Simulation summary

Q: What does r2SCAN meta-GGA give for Ti3Ni4Al2 (P-3m1)?
A: The density of electronic states at ε$_F$ is 0.80 per eV per atom.

Q: What does r2SCAN shifted to the HSE06 gap give for Ba2AmZrO6 (P4/mmm)?
A: The refractive index in the long-wavelength limit is 2.05, the high-frequency dielectric constant is 4.18, the refractive index at a wavelength of 589 nm is 2.09, the birefringence in the long-wavelength limit is 0.071, the birefringence (λ = 589 nm) is 0.082 and the direct absorption onset at α = 1 μm⁻¹ is 3.34 eV.

Q: What does r2SCAN+rVV10 give for Sr$_2$La$_4$As$_3$O$_2$ (I4/mmm)?
A: The ε$_2$^inter(3 eV) is 9.3 and the ε$_2$^inter(5 eV) is 6.2.

Q: What does r2SCAN+U give for NiBO$_3$ (R$\bar{3}$c)?
A: The saturation magnetization is 0.28 T and the spin polarization ratio at the Fermi level is 100 %.